compound; symmetry; functional; result
ScPdNiGa; P63mc; PET-OMat-S (machine-learned potential); "shear modulus (Hill average) 40.63 GPa; Young's modulus (Hill average) 109.2 GPa; elastic constant C11 185.6 GPa; elastic constant C12 97.93 GPa; elastic constant C13 80.27 GPa; elastic constant C33 167.8 GPa"
orthorhombic CuCo3; Pmmn, No. 59; SevenNet-l3i5 (machine-learned potential); "shear modulus (Hill average) 68.66 GPa; Young's modulus (Hill average) 187.2 GPa; Poisson's ratio (Hill average) 0.363; longitudinal speed of sound in a polycrystal 5.955 km/s; transverse speed of sound in a polycrystal 2.762 km/s; elastic Debye temperature 415.4 K"
orthorhombic Au2NaAs; Cmcm, No. 63; PET-MAD-S 1.6+D3(BJ) (machine-learned potential); "shear modulus (Hill average) 12.27 GPa; Young's modulus (Hill average) 33.47 GPa; Poisson's ratio (Hill average) 0.364; longitudinal speed of sound in a polycrystal 2.466 km/s; transverse speed of sound in a polycrystal 1.141 km/s; elastic Debye temperature 137.3 K"
monoclinic NiSc5; C2/m, No. 12; PET-OMat-S (machine-learned potential); "shear modulus (Hill average) 28.53 GPa; Young's modulus (Hill average) 73.18 GPa; Poisson's ratio (Hill average) 0.282; longitudinal speed of sound in a polycrystal 5.106 km/s; transverse speed of sound in a polycrystal 2.812 km/s; elastic Debye temperature 334.3 K"